First-principles data

At the r2SCAN+rVV10 level, V₄SiAs₄ [Pmmn] shows a mass per unit volume of 6.71 g cm⁻³, a signed distance to the hull of all other phases (positive above) of 85 meV atom⁻¹, an E_coh of 4.61 eV/atom and an electronic DOS g(EF) of 0.32 per eV per atom. According to r2SCAN, TaW₂Ge [P4/nmm] has a mass per unit volume of 16.06 g cm⁻³, a signed distance to the hull of all other phases (positive above) of 160 meV atom⁻¹, an E_coh of 6.95 eV/atom and an electronic DOS g(EF) of 0.36 per eV per atom. According to r2SCAN, Sr₂C [Fm3̄m] has a mass per unit volume of 4.09 g cm⁻³ and an E_coh of 3.22 eV/atom. According to r2SCAN+U, CoTaO₄ [I4₁md] has a mass per unit volume of 7.70 g cm⁻³. At the r2SCAN+rVV10 level, MgHg₇Te₈ [R3m] shows a mass per unit volume of 7.35 g cm⁻³, a signed distance to the hull of all other phases (positive above) of 3 meV atom⁻¹, an E_coh of 1.96 eV/atom and an electronic DOS g(EF) of 0.00 per eV per atom. At the r2SCAN+rVV10 level, FeRu₂S₆ [P2₁/c] (spin polarization neglected) shows a mass per unit volume of 5.84 g cm⁻³ and an E_coh of 4.75 eV/atom. According to r2SCAN+rVV10, ZrVSbO₇ [Cmce] has a mass per unit volume of 4.45 g cm⁻³, a signed distance to the hull of all other phases (positive above) of 59 meV atom⁻¹ and an E_coh of 5.86 eV/atom. At the r2SCAN+rVV10 level, SnIrO4 [P2/m] shows a mass per unit volume of 9.23 g cm⁻³, a signed distance to the hull of all other phases (positive above) of 11 meV atom⁻¹, an E_coh of 5.20 eV/atom and an electronic DOS g(EF) of 0.24 per eV per atom. According to r2SCAN, Rh₂WO₆ [P4₂/mnm] has a mass per unit volume of 8.31 g cm⁻³, a signed distance to the hull of all other phases (positive above) of -5 meV atom⁻¹ and an E_coh of 5.50 eV/atom. At the r2SCAN level, MgIn₂SiN₄ [P4₂/nnm] shows a mass per unit volume of 5.32 g cm⁻³, a signed distance to the hull of all other phases (positive above) of 306 meV atom⁻¹ and an E_coh of 4.22 eV/atom. At the r2SCAN+rVV10 level, Ta₄Ni₇Ir₇Se₂ [Immm] shows a mass per unit volume of 14.96 g cm⁻³, a signed distance to the hull of all other phases (positive above) of 29 meV atom⁻¹, an E_coh of 6.83 eV/atom and an electronic DOS g(EF) of 0.40 per eV per atom. At the r2SCAN+rVV10 level, RhNbF₈ [C2/c] shows a mass per unit volume of 5.13 g cm⁻³, a signed distance to the hull of all other phases (positive above) of 69 meV atom⁻¹ and an E_coh of 4.65 eV/atom.